| formula | space group | theory | calculated direct gap E_g,dir [eV] | experiment |
|---|---|---|---|---|
| strontium metavanadate | #12 | r²SCAN+D3(BJ)-ATM | 2.937 | - |
| cuprite (dicopper oxide) | - | HSE06 | 2.071 | band gap = 2.1 eV (direct) |